DFT results

| Compound | Case | Theory | Remark | Smallest-magnitude principal value of the ¹⁷⁷Hf hyperfine tensor [MHz] | Principal component of A(¹⁷⁷Hf) with the second-largest magnitude [MHz] | Principal component of A(¹⁷⁷Hf) with the largest absolute value [MHz] |
|---|---|---|---|---|---|---|
| baddeleyite-type hafnium dioxide | substitutional strontium impurity at the hafnium site (Sr_Hf), charge -1, spin 1/2, about C1 symmetry, nucleus: Hf with 7 O at 1.97 to 2.30 Å, 2.09 Å from the atom with the most spin | HSE06 | this charge is never the stable one; the isotropic part lacks core polarization | -21.0 | -22.8 | -25.1 |